With ωB97M-V//ωB97X-D3(BJ), we obtain for gaseous Ni(CO)3(N2) (name: tricarbonyl(dinitrogen)nickel) (remark: not checked against measurements; far from the other functionals; the double hybrid and the other functionals disagree) an adiabatic ionization energy (AIE) of 7.39 eV.

With B2GP-PLYP-D3(BJ)//ωB97X-D3(BJ), we obtain for gaseous GaMe2Et (name: ethyldimethylgallium) (remark: not checked against measurements) an adiabatic ionization energy (AIE) of 8.05 eV.

Calculations on gaseous HfO (name: hafnium monoxide) with PBE0-D3(BJ)//ωB97X-D3(BJ) yield an adiabatic ionization energy (AIE) of 7.73 eV.

Calculations on gaseous RhH2Cl (name: chlorodihydridorhodium) with PBE0-D3(BJ)//ωB97X-D3(BJ) (remark: not checked against measurements; a species has a lower, rearranged form; a ground state's spin is unsure) yield an adiabatic ionization energy (rearranged cation) of 9.16 eV.

Calculations on gaseous La(NHMe)2 (name: bis(methylamido)lanthanum) with ωB97M-V//ωB97X-D3(BJ) (remark: not checked against measurements) yield an adiabatic ionization energy (rearranged cation) of 4.56 eV.

With r2SCAN-D4//ωB97X-D3(BJ), we obtain for gaseous Ga(iPr) (name: isopropylgallium) (remark: not checked against measurements) an adiabatic ionization energy (AIE) of 6.89 eV.

Calculations on gaseous ReO3Me (name: methyltrioxorhenium) with B2GP-PLYP-D3(BJ)//ωB97X-D3(BJ) (remark: not checked against measurements) yield an adiabatic ionization energy (rearranged cation) of 10.38 eV, an electron affinity at the fixed neutral geometry of 0.64 eV, an adiabatic electron affinity EA_ad of 1.13 eV and a vertical detachment energy of the anion of 1.39 eV.

With r2SCAN-D4//ωB97X-D3(BJ), we obtain for gaseous AlH (name: aluminium monohydride) an adiabatic ionization energy (AIE) of 8.01 eV.

Calculations on gaseous MnOCl (name: chlorooxomanganese) with CCSD(T)//ωB97X-D3(BJ) (remark: not checked against measurements; a ground state's spin is unsure) yield an adiabatic ionization energy (rearranged cation) of 9.97 eV.

With PBE0-D3(BJ)//ωB97X-D3(BJ), we obtain for gaseous ZrCl3Br (name: bromotrichlorozirconium) (remark: not checked against measurements) an adiabatic ionization energy (AIE) of 10.64 eV, an electron affinity at the fixed neutral geometry of 1.15 eV, an adiabatic electron affinity EA_ad of 1.64 eV and a vertical detachment energy of the anion of 2.22 eV.

Calculations on gaseous Nb(NtBu) (name: (tert-butylimido)niobium) with B2GP-PLYP-D3(BJ)//ωB97X-D3(BJ) (remark: not checked against measurements) yield an adiabatic ionization energy (AIE) of 6.39 eV.

With ωB97M-V//ωB97X-D3(BJ), we obtain for gaseous SbF5 (name: antimony pentafluoride) (remark: not checked against measurements) an adiabatic ionization energy (AIE) of 13.83 eV, an adiabatic electron affinity EA_ad of 3.26 eV and a vertical detachment energy of the anion of 4.69 eV.